HSE06 run on 4H-SiC (space group P63mc), F on C's site next to a vacancy of C, in its lowest form at each charge (remark: not checked against measurements) finished: lowest eigenvalue of the elastic dipole tensor in charge state 0 (positive for lattice expansion) = -14.2 eV, P2 (q = 0), elastic dipole tensor eigenvalue with P1 ≤ P2 ≤ P3 (positive for expansion) = 12.6 eV, P1 in the 0 charge state (elastic dipole principal values ordered P1 ≥ P2 ≥ P3, positive for dilatation of the crystal) = 18.4 eV
ωB97X-D3(BJ) run on TS of the silylation ScBr3(g) + Si2H6(g) → Sc(SiH3)Br2(g) + SiH3Br(g), singlet path finished: Si···Br separation in the nascent bond = 2.41 Å, Mayer bond order of the incipient Si···Br bond = 0.73
r2SCAN-D4//ωB97X-D3(BJ) run on gaseous Ru(PhEt)⁺, doublet, cation of: (ethylbenzene)ruthenium finished: E_elec(S = 3/2) − E_elec(S = 1/2) = 0.48 eV
HSE06-D3(BJ)//r2SCAN+rVV10 run on unpassivated a-HfO2 slab without adsorbates, reaction MoCl5 → MoCl4* + Cl*, 1.19 nm² cell (remark: not checked against measurements; one patch of a glass that a learned potential made) finished: reaction energy from the separated reactants to the adsorbed products, with the surface annealed = -4.25 eV
ωB97X-D3(BJ) run on gaseous HfOF2, name: difluorooxohafnium finished: distance between Hf and O = 1.754 Å, center-to-ligand Hf-F separation = 1.941 Å, F–Hf–F angle = 120 degrees, angle F-Hf-O = 113 degrees
r²SCAN run on amorphous In-Ga-Zn-O (In:Ga:Zn = 1:1:2), O atom (bonded to 1 Ga and 2 Zn; 2.96 Å from the defect) at an O vacancy holding one H (charge -1; as H on metal; the missing O was bonded to 1 Ga and 2 Zn; nearest metals Ga at 1.8 Å, Zn at 2.0 Å, Zn at 2.6 Å, Zn at 3.2 Å and Zn at 3.7 Å) (remark: such values missed their lab check; a learned potential made the glass; it may ionize in a larger cell; metals trap two of the electrons, and in HSE06 such forms are almost never as stable as charge +1; includes a lasting rearrangement of the glass) finished: ¹⁷O quadrupolar coupling constant C_Q = 4.76 MHz, EFG asymmetry parameter η = 0.67
r2SCAN on r2SCAN+rVV10 geometries run on Ir(111)-(2×2)-O (θ = 1/4, fcc sites), C atom (in C5MoO5; bonded to O, and to O and Ir of the surface) of reacted Mo(CO)6 (split into C5MoO5 (on Ir and O) and CO (on Ir)), coverage 0.98 per nm² (remark: other products may be lower) finished: ground-state Bader charge of C = 1.48 e, Bader charge on C in the core-hole state, including the charge of the hole = 0.46 e, increase in the adsorbate's Bader electron population with the core hole (an overestimate of the charge transfer) = 1.57
RPBE on r2SCAN geometries run on palladium (Pd) (space group #225), coherent (111) twin boundary, under 3% tensile strain along the plane's normal, counting the work against that constant stress (remark: not checked against measurements) finished: planar fault energy = 45.7 mJ/m²
LAK on r2SCAN geometries run on InGaZnO4 (amorphous, quench rate = 270 K/ps), Zn atom (neighbours O at 1.91, 1.96, 2.00 and 2.08 Å; nearest metal Zn at 2.89 Å; 2.42 Å from the defect) at an O vacancy (charge +2; the missing O was bonded to 1 In, 1 Ga and 2 Zn; nearest metals In at 2.4 Å, Zn at 2.4 Å, Ga at 2.6 Å, Zn at 3.0 Å and Zn at 3.2 Å) (remark: such values missed their lab check; a learned potential made the glass) finished: QCC C_Q for Zn-67 = 29.2 MHz, EFG asymmetry parameter η = 0.80
PBEsol run on zinc-blende-type Ga0.75Sc0.25N alloyed with Al at a cation fraction of 8.33%, stress-free, one quasi-random Ga32Sc12Al4N48 cell (remark: not checked against measurements) finished: ΔE vs. wurtzite (B4) = 48.4 meV per formula unit
HSE06 run on α-quartz silica, platinum dopant on a silicon site (Pt_Si), charge 0, spin 1, about C2 symmetry, nucleus: O with 2 Si at 1.61 to 1.62 Å, 4.22 Å from the atom with the most spin, mean of 2 alike finished: ¹⁷O A_iso = -0.41 MHz, anisotropic part b of the ¹⁷O hyperfine interaction (A∥ = a_iso + 2b) = -1.54 MHz, ¹⁷O quadrupole coupling constant = -4.82 MHz, EFG asymmetry parameter η = 0.38, integrated spin magnetization in the atom's Voronoi volume = 0.015 electrons, p contribution to the site's PAW-sphere spin magnetisation = 0.013 electrons
r²SCAN run on TiC (space group Fm-3m), (111) surface, 17.5 Å slab, relaxed in the 1×1 cell, cut between atomic planes 1.25 Å apart, with C outermost on one side and Ti on the other (remark: r2SCAN probably overstates the clean faces' magnetism) finished: workfunction (on the side cut with C outermost) = 5.71 eV, workfunction (on the side cut with Ti outermost) = 3.67 eV
rev-vdW-DF2 run on the reaction CH3C(CH)NC(CH3)NC(CH2)CH2* → CH3C(C)NC(CH3)NC(CH2)CH2* + H* on Cu(111) (remark: this method missed its lab check) finished: activation energy from the adsorbed reactant = 1.71 eV
LAK ΔSCF on r2SCAN geometries run on amorphous In-Ga-Zn oxide (In:Ga:Zn = 1:3:2), defect-free, quenched sample 4 (remark: such values missed their lab check; a learned potential made the glass) finished: change in the average core-level separation Eb(O 1s) − Eb(In 3d) compared with the In2O3 crystal = 0.44 eV, average O 1s − Ga 2p core-level binding energy difference minus that of crystalline β-Ga2O3 = -0.06 eV, change in the average core-level separation Eb(O 1s) − Eb(Zn 2p) compared with the ZnO crystal = -0.13 eV
RPBE//r2SCAN+rVV10 run on Pt(111) with its terrace covered by 3.7 Cl per nm², etch step *PtCl + *Cl → PtCl2(g) (the Pt is an adatom, and takes Cl from the terrace), 1.07 nm² cell (remark: not checked against measurements; its electronic state is in doubt) finished: ΔE_rxn before desorption of the products = -0.09 eV, reaction energy to the adsorbed product in its lowest form found = -0.47 eV
LAK on r2SCAN geometries run on a-InGaO (In:Ga = 1:2), O atom (bonded to 2 In and 1 Ga; 2.88 Å from the defect) at an O vacancy (charge +2; the missing O was bonded to 2 In and 2 Ga; nearest metals In at 2.1 Å, Ga at 2.4 Å, Ga at 2.5 Å, In at 2.5 Å and Ga at 3.6 Å) (remark: such values missed their lab check; a learned potential made the glass) finished: ¹⁷O quadrupolar coupling constant C_Q = 4.89 MHz